Task: estimate the r²SCAN result for an O atom (bonded to 1 Ga and 2 Zn; 3.26 Å from the defect) at interstitial H (charge +1; as a hydroxyl; nearest metals Zn at 2.5 Å, In at 2.7 Å, In at 2.8 Å, In at 3.2 Å and In at 3.2 Å) in In-Ga-Zn oxide (amorphous, 2:1:1 metal atomic ratio) (remark: not checked against measurements; a learned potential made the glass; without the cell's charged background, about 0.2 eV higher per unit of positive charge; with the core hole its sign may differ).
Answer: initial-state O 1s binding-energy shift (relative to its element's mean in the defect-free film) 0.24 eV and initial-state O 1s binding-energy shift (relative to the same atom without the defect) 0.06 eV

Task: estimate the r²SCAN result for an O atom (bonded to 1 In and 3 Zn; 2.76 Å from the defect) at an O vacancy (charge +2; the missing O was bonded to 1 In, 1 Ga and 2 Zn; nearest metals Zn at 2.0 Å, Zn at 2.3 Å, In at 2.6 Å, Ga at 2.9 Å and Ga at 3.2 Å) in In-Ga-Zn oxide (amorphous, 5:1:3 metal atomic ratio) (remark: not checked against measurements; a learned potential made the glass; includes a lasting rearrangement of the glass; without the cell's charged background, about 0.2 eV higher per unit of positive charge; with the core hole its sign may differ).
Answer: initial-state O 1s binding-energy shift (relative to its element's mean in the defect-free film) 0.20 eV and initial-state O 1s binding-energy shift (relative to the same atom without the defect) 0.30 eV

Q: What does r²SCAN give for an O atom (bonded to 2 In and 2 Zn; 3.92 Å from the defect) at interstitial H (charge +1; as a hydroxyl; nearest metals Zn at 2.4 Å, In at 2.5 Å, Ga at 2.5 Å, Ga at 2.5 Å and Zn at 2.6 Å) in In-Ga-Zn oxide (amorphous, 2:1:2 metal atomic ratio) (remark: not checked against measurements; a learned potential made the glass; without the cell's charged background, about 0.2 eV higher per unit of positive charge; with the core hole its sign may differ)?
A: The initial-state O 1s binding-energy shift (relative to its element's mean in the defect-free film) is -0.26 eV and the initial-state O 1s binding-energy shift (relative to the same atom without the defect) is 0.11 eV.

Q: What does r²SCAN give for an O atom (bonded to 2 In and 1 Ga; 2.75 Å from the defect) at interstitial H (charge -1; as H on metal; nearest metals Zn at 1.6 Å, In at 2.0 Å, Ga at 2.9 Å, Ga at 3.1 Å and In at 3.3 Å) in low-density amorphous InGaZnO$_4$ (5.24 g/cm³) (remark: not checked against measurements; a learned potential made the glass; usually not the lowest form at this charge; without the cell's charged background, about 0.2 eV higher per unit of positive charge; with the core hole its sign may differ)?
A: The initial-state O 1s binding-energy shift (relative to its element's mean in the defect-free film) is -0.55 eV and the initial-state O 1s binding-energy shift (relative to the same atom without the defect) is -0.15 eV.